DFT results

crystal; symmetry; system; theory; result
Cr2CsSe4; P2/m, monoclinic; -; r²SCAN+DMFT at 600 K with a fixed double counting; "relative change in ρ at one-tenth of the assumed scattering rate 37 %; paramagnetic DMFT electronic thermal conductivity at 600 K 3.3 W m-1 K-1"
CuGe4Mn3Nd2; P-4m2, tetragonal; -; r²SCAN+DMFT at 600 K with a fixed double counting; "relative change in ρ at one-tenth of the assumed scattering rate 0.00 %; paramagnetic-state power factor at 600 K from dynamical mean-field theory 0.0 μW/(cm K²); paramagnetic DMFT electronic thermal conductivity at 600 K 5.6 W m-1 K-1"
RuAs2O6; P42/mnm; double counting: fixed, bands: r2scan, kelvin: 600; r²SCAN+DMFT at 600 K with a fixed double counting; relative change in ρ at one-tenth of the assumed scattering rate 72 %
Co3Mn2Si; Cmmm, orthorhombic; -; r²SCAN+DMFT at 600 K with a fixed double counting; "relative change in ρ at one-tenth of the assumed scattering rate 12 %; paramagnetic-state power factor at 600 K from dynamical mean-field theory 0.0 μW/(cm K²); paramagnetic DMFT electronic thermal conductivity at 600 K 8.6 W m-1 K-1"
Fe13Tc3; Amm2, orthorhombic; -; r²SCAN+DMFT at 600 K with a fixed double counting; "relative change in ρ at one-tenth of the assumed scattering rate 12 %; paramagnetic-state power factor at 600 K from dynamical mean-field theory 0.1 μW/(cm K²); paramagnetic DMFT electronic thermal conductivity at 600 K 22.3 W m-1 K-1"
CuAu-I-type MnPd; -; double counting: fixed, bands: r2scan, kelvin: 600; r²SCAN+DMFT at 600 K with a fixed double counting; "relative change in ρ at one-tenth of the assumed scattering rate 12 %; paramagnetic-state power factor at 600 K from dynamical mean-field theory 5.0 μW/(cm K²); paramagnetic DMFT electronic thermal conductivity at 600 K 13.3 W m-1 K-1"
Co5FeGa2; R-3m, rhombohedral; double counting: fixed, bands: r2scan, kelvin: 600; r²SCAN+DMFT at 600 K with a fixed double counting; "relative change in ρ at one-tenth of the assumed scattering rate 4 %; paramagnetic-state power factor at 600 K from dynamical mean-field theory 1.3 μW/(cm K²); paramagnetic DMFT electronic thermal conductivity at 600 K 8.9 W m-1 K-1"
Ga2Mn5Si; Cmcm, orthorhombic; double counting: fixed, bands: r2scan, kelvin: 600; r²SCAN+DMFT at 600 K with a fixed double counting; "relative change in ρ at one-tenth of the assumed scattering rate 2 %; paramagnetic-state power factor at 600 K from dynamical mean-field theory 0.2 μW/(cm K²); paramagnetic DMFT electronic thermal conductivity at 600 K 7.1 W m-1 K-1"
Ba2O6ReY; Fm-3m, cubic; j: 0.1, double counting: following, bands: r2scan, kelvin: 600; r²SCAN+DMFT at 600 K with J = 0.1 eV; "relative change in ρ at one-tenth of the assumed scattering rate 34 %; paramagnetic DMFT electronic thermal conductivity at 600 K 1.5 W m-1 K-1"
V3Co20B6; Fm-3m; -; r²SCAN+DMFT at 600 K with a fixed double counting; "relative change in ρ at one-tenth of the assumed scattering rate 43 %; paramagnetic DMFT electronic thermal conductivity at 600 K 14.1 W m-1 K-1"
Co3Fe5; Im-3m, cubic; j: 1.3, double counting: fixed, bands: r2scan, kelvin: 600; r²SCAN+DMFT at 600 K with J = 1.3 eV and a fixed double counting; "relative change in ρ at one-tenth of the assumed scattering rate 6 %; paramagnetic-state power factor at 600 K from dynamical mean-field theory 0.0 μW/(cm K²); paramagnetic DMFT electronic thermal conductivity at 600 K 12.8 W m-1 K-1"
monoclinic Cr3S4; -; -; r²SCAN+DMFT at 600 K with a fixed double counting; "relative change in ρ at one-tenth of the assumed scattering rate 3 %; paramagnetic-state power factor at 600 K from dynamical mean-field theory 0.6 μW/(cm K²); paramagnetic DMFT electronic thermal conductivity at 600 K 2.6 W m-1 K-1"